{"compound": "Hg₂CdTe₃", "space_group": "Cmc2₁", "method": "r2SCAN+rVV10", "magnetic moment per atom [μB per atom]": 0.00}
{"compound": "TmNi₃Be₂", "space_group": "P6/mmm", "method": "PBE", "incompressibility [GPa]": 141}
{"compound": "ScAlBC", "space_group": "P3̄m1", "method": "r2SCAN", "G [GPa]": 151, "elastic modulus (E) [GPa]": 353}
{"compound": "Ni₂Be₅", "space_group": "P6/mmm", "method": "r2SCAN", "incompressibility [GPa]": 163}
{"compound": "RuVF₈", "space_group": "P1̄", "method": "r2SCAN+U", "calculated smallest direct band-gap energy Eg,dir [eV]": 1.32}
{"compound": "Ce3Sc2Zr2Cu3", "space_group": "P4/mmm", "method": "PBE", "magnetic moment per atom [μB per atom]": 0.00}
{"compound": "NiCrS₂", "space_group": "P3̄m1", "method": "r2SCAN", "max. atomic moment [μ_B]": 3.00, "magnetization [T]": 0.40, "spin polarization ratio at the Fermi energy (absolute value) [%]": 100, "E(lowest non-FM order) − E(FM) [meV per magnetic atom]": 74}
{"compound": "TaPtSi", "space_group": "P6̄2m", "method": "PBE", "volumetric mass density [g/cm³]": 14.51, "decomposition energy (negative if stable) [meV atom⁻¹]": 44, "atomization energy per atom [eV per atom]": 6.74, "density of states at the Fermi level [per eV per atom]": 0.58}
{"compound": "SrCrAs", "space_group": "P6₃/mmc", "method": "r2SCAN", "cell volume per atom [A^3/atom]": 25.0}
{"compound": "CaCoC2H", "space_group": "Amm2", "method": "r2SCAN", "max. atomic moment [μ_B]": 0.90, "magnetization [T]": 0.00, "spin polarization ratio at the Fermi energy (absolute value) [%]": 0.0, "E(lowest non-FM order) − E(FM) [meV per magnetic atom]": -4.9}
{"compound": "YPaPt2", "space_group": "Pmmn", "method": "PBEsol", "cell volume per atom [A^3/atom]": 21.7}
{"compound": "calcite-type vanadium borate", "method": "HSE06", "calculated smallest direct band-gap energy Eg,dir [eV]": 2.89}
{"compound": "ScBeGe", "space_group": "I41md", "method": "the RPA on formation and cohesion (on PBEsol's orbitals)", "atomisation energy per atom within the random phase approximation (RPA) [eV per atom]": 4.11, "RPA energy of formation ΔEf [eV per atom]": -0.62}
{"compound": "Ta3C3SeCl", "space_group": "R-3m", "method": "r2SCAN+rVV10", "formation energy per atom [eV per atom]": -0.47}
{"compound": "Li3H(NH2)2", "space_group": "C2", "method": "HSE06", "magnetic moment per atom [μB per atom]": 0.00}
{"compound": "Ag2GeBr6", "space_group": "R-3", "method": "r2SCAN+rVV10", "cell volume per atom [A^3/atom]": 26.5}
{"compound": "Ra₃CoO₄", "space_group": "R3̄c", "method": "r2SCAN", "magnetic moment per atom [μB per atom]": 0.38}
{"compound": "FeSeS", "space_group": "Pmn21", "method": "r2SCAN", "cell volume per atom [A^3/atom]": 14.9}
{"compound": "chromium niobate", "space_group": "Cmmm", "method": "r2SCAN+rVV10", "cell volume per atom [A^3/atom]": 10.8}
{"compound": "K₂NaFe₃Se₄", "space_group": "C2", "method": "r2SCAN", "cell volume per atom [A^3/atom]": 23.9}
{"compound": "Nb₂Ni₃Ga", "space_group": "P6₃/mmc", "method": "PBE", "formation energy per atom [eV per atom]": -0.31}
{"compound": "ThHfPt₂", "space_group": "Pmn2₁", "system": "spin-unpolarized", "method": "r2SCAN", "cell volume per atom [A^3/atom]": 21.5}
{"compound": "CaCo₂Ge₂", "space_group": "I4/mmm", "method": "PBE", "magnetic moment per atom [μB per atom]": 0.00}
{"compound": "Na₂CdGeS₄", "space_group": "I4̄", "method": "HSEsol", "calculated smallest direct band-gap energy Eg,dir [eV]": 3.42, "volumetric mass density [g/cm³]": 3.06, "decomposition energy (negative if stable) [meV atom⁻¹]": 13}
{"compound": "BeFeCl₄", "space_group": "Cmcm", "method": "r2SCAN+rVV10", "cell volume per atom [A^3/atom]": 19.8}
{"compound": "NaNbSe₂", "space_group": "P6₃/mmc", "method": "r2SCAN+rVV10", "volumetric mass density [g/cm³]": 5.65, "decomposition energy (negative if stable) [meV atom⁻¹]": 12, "atomization energy per atom [eV per atom]": 4.52}
{"compound": "NaLaTiO₄", "space_group": "Ama2", "method": "r2SCAN", "volumetric mass density [g/cm³]": 4.54, "decomposition energy (negative if stable) [meV atom⁻¹]": 63, "atomization energy per atom [eV per atom]": 6.19}
{"compound": "LiSrZr₂F₁₁", "space_group": "Cm", "method": "r2SCAN", "volumetric mass density [g/cm³]": 3.59, "decomposition energy (negative if stable) [meV atom⁻¹]": 44, "atomization energy per atom [eV per atom]": 5.59}
{"compound": "CsCr₂F₇", "space_group": "Cmcm", "method": "r2SCAN+rVV10", "incompressibility [GPa]": 44}
{"compound": "ErCrO₄", "space_group": "I4₁/a", "method": "r2SCAN+U", "remark": "4f moments left out; the magnetic order is undecided", "max. atomic moment [μ_B]": 0.80, "magnetization [T]": 0.00, "E(lowest non-FM order) − E(FM) [meV per magnetic atom]": -1}
{"compound": "Mg₃TeSeS", "space_group": "P6₃mc", "method": "r2SCAN+rVV10", "volumetric mass density [g/cm³]": 4.07, "decomposition energy (negative if stable) [meV atom⁻¹]": 69, "atomization energy per atom [eV per atom]": 3.62}
{"compound": "Mn₂FeGe₂", "space_group": "Pmma", "method": "r2SCAN", "formation energy per atom [eV per atom]": -0.10}